Q: What does PBEsol give for Co2SnSi2 (P-3m1) (on the lattice of Co2AlSi2)?
A: The electronic DOS in a window of about ±0.2 eV centered on the Fermi energy is 0.345 states/eV per atom.

Task: estimate the r²SCAN result for NbCu2 (Immm) (on the lattice of NbPd2).
Answer: electronic DOS in a window of about ±0.2 eV centered on the Fermi energy 0.672 states/eV per atom, ⟨v_F⟩ 3.627 10⁵ m/s, direction-averaged Drude plasma frequency 4.734 eV and orientationally averaged ρλ figure of merit 11.36 10⁻¹⁶ Ω m²

Task: estimate the OFR2 result for CdLaSn (P63/mmc).
Answer: electronic DOS in a window of about ±0.2 eV centered on the Fermi energy 0.652 states/eV per atom

Task: estimate the HSE06 result for Sr2LiSi (Amm2) (on the lattice of Sr2CuSi).
Answer: electronic DOS in a window of about ±0.2 eV centered on the Fermi energy 0.579 states/eV per atom and ⟨v_F⟩ 3.258 10⁵ m/s